Simulation summary

At the rev-vdW-DF2 level, a 3-atom Sb cluster on bare rutile TiO2(110) (lowest form found, unreacted with the surface) (remark: the same calculation in r2SCAN+rVV10 missed its lab check; depends on the slab's thickness) shows a binding energy per atom relative to isolated adatoms (positive = bound) of 0.96 eV, a detachment energy of one atom to an isolated adatom of 1.77 eV and a cohesive energy per atom of the adsorbed cluster, including its bonding to the surface, vs. free atoms (positive = bound) of 2.53 eV. At the harmonic transition-state theory on rev-vdW-DF2 level, the reaction RuO(cymene)* → RuO* + cymene* on Ru(10-11) (cymene: p-cymene) (remark: this method missed its lab check on barriers; an adsorbate's ring lies on the surface, and has nearly left its metal; the barrier may be far too high, as the path may not begin at the reactant's lowest pose) shows a 200 °C forward rate constant, log10(k/s⁻¹) of 5.3, a 300 °C forward rate constant, log10(k/s⁻¹) of 6.7 and a 400 °C forward rate constant, log10(k/s⁻¹) of 7.7. At the r2SCAN on r2SCAN+rVV10 geometries level, one HF molecule in GeSe2 glass (guest in the most stable position of one cell, its centre 3.08 Å from the nearest atom of the empty glass, nearest guest–host pair H–Se at 2.29 Å) (remark: not checked against measurements; a learned potential made the glass) shows an energy of solution from the gas phase (negative if energetically favourable) of -0.34 eV. At the LC-ωPBE-D3(BJ)/SMD//B3LYP-D4 level, the aqueous cleavage of the Si-N bond of SiF3-NHSi(OH)3 (a cluster model of silicon nitride) by F⁻ (3 further explicit waters, etchant at 1 mol/L, associative path) (remark: this method missed its lab check) shows a free energy of the pre-reaction complex with respect to the isolated reactants at 25 °C of 14.0 kJ/mol, a Gibbs energy of activation Δ‡G for TS1 measured from the isolated reactants (formation of the Si-F bond, 25 °C) of 22.2 kJ/mol, a G_rel of the 1st intermediate (adduct, T = 25 °C, referenced to separated reactants) of -30.8 kJ/mol, a G_rel(TS2) at 25 °C (Si–O bond making, isolated reactants = 0) of 7.4 kJ/mol, a ΔG(separated reactants → adduct Int2) at 25 °C of 1.5 kJ/mol and a Gibbs free energy change at 25 °C from the separated reactants to the third transition state (2 H transfers) of 15.0 kJ/mol. According to DD-r2SCAN, a defect pair of a substitutional Pt atom and a substitutional S atom in diamond cubic silicon (μ_tot(q = -1) = 1 μB, μ_tot(q = -2) = 0 μB, q = -1 in a metastable atomic configuration) (remark: it has rearranged away from the named sites; one charge is never the lowest (negative U); such values missed their lab check) has a ħΩ (charge -1, -1/-2 configuration coordinate) of 10 meV, an E_rel (q = -2, from the q = -1 geometry) of 0.18 eV, a Huang–Rhys factor S for relaxation in charge state -2 from the geometry of charge state -1 of 13, a ħΩ (charge -2, -1/-2 configuration coordinate) of 14 meV and a FWHM at 0 K of the luminescence from electron capture by a centre of charge -1 of 0.12 eV. At the ωB97M-V/SMD//B3LYP-D4 level, the aqueous H2O2 + HCl oxidation of the Si–H bond of SiH–H on the edge of a Si₁₀ cage (H-capped cluster model of Si(100)) (3 more explicit waters, c(etchant) = 1 mol/L, etchant preassembled, oxidation in one step) (remark: this method missed its lab check; probably too high, as this functional overestimates saddles with a long O-O bond) shows an activation Gibbs energy ΔG‡ with respect to separated reactants, Si–O and H–O bonds forming, Si–H and O–O bonds breaking, H transfer, 25 °C of 140.4 kJ/mol. At the harmonic transition-state theory on RPBE//rev-vdW-DF2 level, the reaction HfCp2* → Hf(Cp)* + (Cp)* on Si-terminated HfSi(210) (axes b < c < a) (remark: DFT didn't follow the whole path) shows a 200 °C forward rate constant, log10(k/s⁻¹) of 7.3, a 300 °C forward rate constant, log10(k/s⁻¹) of 8.4, a 400 °C forward rate constant, log10(k/s⁻¹) of 9.1 and a log10 of the reverse rate constant in s⁻¹ at 300 °C, per site at unit coverages of 4.3. According to TASK on r2SCAN geometries, arsenic-doped diamond (Fd-3m, 3.12% of C sites substituted, 5.5×10²¹ cm⁻³) (periodic charge-neutral doping, pristine r2SCAN lattice constants, SOC not included) (remark: not checked against measurements) has a ΔE_VBM (doped minus undoped, host cores aligned) of 0.002 eV, an unfolded spectral weight of the valence band maximum of 95 %, an arsenic character of the valence band edge of 4.7 %, a conduction-band shift ΔEc relative to the undoped crystal, aligned at the host cores of -0.348 eV, a band-unfolding weight of the CBM state of 96 % and an As contribution to the conduction band minimum of 13 %. According to HISS, interstitial N in HZO (HfZrO4) (Pc) (μ_tot(q = +3) = 0 μB, μ_tot(q = +2) = 1 μB, q = +2 in a metastable atomic configuration) (remark: such values missed their lab check) has an E_rel (q = +3, from the q = +2 geometry) of 2.26 eV and an E_rel (q = +2, from the q = +3 geometry) of 4.07 eV. According to rev-vdW-DF2, the band of the antisymmetric C-H stretch of CH3 bonded to N (the lower in wavenumber of 2 such; 6 modes per cell) at the reacting site after the step O-Mo(NMe2)3* → O-MoH(NMe2)2* + MeN=CH2 (earlier: Mo(NMe2)4 binds at O-H and loses NMe2 as HNMe2) on α-cristobalite SiO2(101) with 4.9 single silanols per nm² (1.6 nm² cell) (remark: such values missed their lab check in r2SCAN+rVV10; the product may have lower forms) has an intensity-weighted harmonic frequency ΣI_iω_i/ΣI_i of 2971 cm-1. At the LAK on r2SCAN geometries level, an O atom (bonded to 3 Ga at 1.87 to 1.93 Å) (the 3rd highest in coupling of 3 such) in Ga2O3 in the amorphous phase (pristine structure from quench run 8) (remark: such values missed their lab check; a learned potential made the glass) shows a ¹⁷O quadrupolar coupling constant C_Q of 2.15 MHz. According to HSE06-D3(BJ)//r2SCAN+rVV10, the reaction F* + H* → HF(g) (recombinative desorption) at neighbouring atoms of two dimers in one row (Ge-F and Ge-H) on H/Ge(001)-(2×1), H-covered everywhere but the reaction site (A = 2.56 nm² per surface cell) (remark: not checked against measurements) has an energy change of reaction, final state = separated products of 1.89 eV, a reaction energy, final state = products on the surface before desorption of 1.55 eV and an E_des of the gaseous product of 0.35 eV. At the r2SCAN molecular dynamics level, one impact of a neutral 5 eV F atom on fluorinated monoclinic HfO2(-111), with 18.3 F per nm² (incident along the normal, aimed at a point 0.1 Å from the highest Hf atom, on a line that passes 0.54 Å from F 1.8 Å above the top and 0.10 Å from Hf at the top, slab at 0 K) (remark: the total energy wasn't well conserved; one trajectory, not a mean) shows a maximum recoil energy of any O target atom of 0.64 eV, a maximum recoil energy of any Hf target atom of 0.25 eV and a maximum recoil energy of any F target atom of 3.02 eV. At the DFT-PBEsol level, randomly distributed substitutional Hf on Al sites in ruthenium aluminide (RuAl) (Pm-3m) (2.8 defects per 100 lattice sites, i.e. 6% of the Al sublattice) shows a theoretical density of 8.46 g/cm3 and a ΔV/V0 vs. the defect-free crystal with equal site count (uncertainty ≥ 0.5 percentage points) of 1.6 %. According to DFT-HSE06, an adatom of Ca on free-standing monolayer 2H-WS2 (remark: depends on the cell's size; not checked against measurements) has a binding energy of the free neutral atom to the sheet (positive if bound) of 0.60 eV. At the DFT-HSE06 level, Ge-site Pd in tetragonal germanium dioxide (ground-state structure at each charge state q) (remark: the supercell may bias an open shell's anisotropy; not checked against measurements) shows an ε(0/-1) − E_VBM at ΔV/V = -1.5% (hydrostatic) of 3.065 eV, an ε(0/-1) − E_VBM at ΔV/V = +1.5% (hydrostatic) of 2.800 eV, a (0/-1) charge transition level above the VBM at -2% biaxial strain in the (001) plane of 3.286 eV, a (0/-1) charge transition level above the VBM at +2% biaxial strain in the (001) plane of 2.618 eV, a defect level E(0/-1) − Ev, uniaxially stressed along [100] to -1% strain of 2.982 eV and a defect level E(0/-1) − Ev, uniaxially stressed along [100] to +1% strain of 2.889 eV.